First-principles data

| formula | space group | system | functional | remark | calculated energy of the lowest unoccupied state relative to the highest occupied state [eV] |
|---|---|---|---|---|---|
| CdO | Fm-3m | neutral Cu interstitial, 32-atom cell | GGA-PBE | - | 0.000 |
| In5GaAlN7 | Cm | Si substituting for N (site 2 of 7), 1 in 21 | HSEsol | - | 0.000 |
| SnRb2Br3Cl3 | Fmm2 | - | HSE06 | - | 2.847 |
| Ge2Sb2Te5 | Cm | In at the Ge position (site 2 of 2), 1 in 8 | r²SCAN | - | 0.000 |
| C | - | Si substituting for C in a sheet, 1 in 32 | HSE06 | - | 0.163 |
| Zn3MgS3Te | P3m1 | Sb at the Te position, 1 in 4 | LDA | doubtful: the moment doesn't fit the electron count, so bands are partly filled on this k-mesh | 0.000 |
| MnCdO2 | C2/m | neutral Cd-on-Mn antisite defect, 32-atom cell | LDA | - | 0.000 |
| Si7P | R-3m | close pair | GGA-PBEsol | - | 0.000 |